* C–Hg pair (neutral atoms, isolated), lowest-energy electronic state found: scalar-relativistic r²SCAN HOMO energy at 1.1 Å -5.38 eV, HOMO energy at 1.2 Å -5.50 eV, HOMO energy at 1.3 Å -5.60 eV, HOMO energy at 1.4 Å -5.68 eV, HOMO energy at 1.5 Å -5.72 eV, HOMO energy at 1.6 Å -5.74 eV
* melt-quenched amorphous InGaZnO<sub>4</sub> (quench rate 3 K/ps), O atom (bonded to 1 In, 1 Ga and 1 Zn; to 1 In, 2 Ga and 1 Zn without the defect; 1.93 Å from the defect) at an O vacancy (charge +2; the missing O was bonded to 1 Ga and 2 Zn; nearest metals Ga at 2.0 Å, Zn at 2.1 Å, Zn at 2.7 Å, Ga at 3.1 Å and Ga at 3.1 Å): HSE06 on r²SCAN geometries (remark: such values missed their lab check; a learned potential made the glass; the structure isn't a minimum in HSE06; includes a lasting rearrangement of the glass; the sign means little, as η is near 1) ¹⁷O quadrupolar coupling constant C_Q -4.36 MHz
* beta-Si<sub>3</sub>N<sub>4</sub>, Si<sub>N</sub>-H<sub>i</sub>, charge 0, C1 but nearly Cs symmetry, local vibrational mode: the highest of 2, mainly a stretch of Si-H: RPBE at r²SCAN's lattice mode frequency (harmonic) 2240 cm⁻¹
* 4H-SiC [P63mc], interstitial Ti, 4H polytype, charge +1, spin 3/2, about C3v symmetry, nucleus: C with 4 Si at 1.79 to 1.89 Å, 4.0 Å from the atom with the most spin, mean of 3 alike: r²SCAN on HSE06 geometries (remark: in a test radical the isotropic part was over 25% off the all-electron value) A<sub>iso</sub>(¹³C) 4.26 MHz, ¹³C anisotropic hyperfine parameter b (A∥ = a + 2b) 0.56 MHz